Simulation summary

intermetallic Fe4Co5Al3 (Imm2) was studied in DFT-PBEsol, where its formation energy per atom equals -0.33 eV atom⁻¹.
Substitutional Zn on the Cu site in intermetallic ScPd2Cu (P4/mmm) (1 in 8) was studied in DFT-PBEsol, where its substitutional energy equals 0.19 eV.
Within SevenNet-l3i5 (machine-learned potential), intermetallic TaNb2Mo3 (Cmm2) is found to have a softest optical mode frequency at q = 0 (negative if unstable) of 39.03 cm-1.
The (11-20) surface of scandium indium sulfide ScInS2 (P63/mmc) (3.7 Å film) was studied in AM05, where its valence band maximum below the vacuum level equals 5.47 eV.